Calculated properties

A nanosheet of 4H-SnS$_2$ [P6$_3$mc] (N = 5 layers) was studied in PBE+D3(BJ) (remark: doubtful), where its IP equals 6.57 eV. In experiments on SnS2 (P-3m1), the ionisation energy is 6.44 eV (single crystal, 300 K, slight surface contamination, possible band bending, XPS).
A (11$\bar{2}$0) slab of ruthenium palladium silicide (RuPdSi$_4$) [R$\bar{3}$m] (t$_{film}$ = 8.1 Å) was studied in MACE-MPA-0 (machine-learned potential), where its specific surface energy equals 1.11 J/m2.
A (010) slab of cadmium antimonide (CdSb) [Pbca] (t$_{film}$ = 12.4 Å) was studied in vdW-DF-cx, where its IP equals 4.45 eV.
A (001) slab of Ru$_2$Al$_3$ intermetallic [I4/mmm] (t$_{film}$ = 14.3 Å) was studied in DFT (LDA), where its vacuum work function equals 3.45 eV.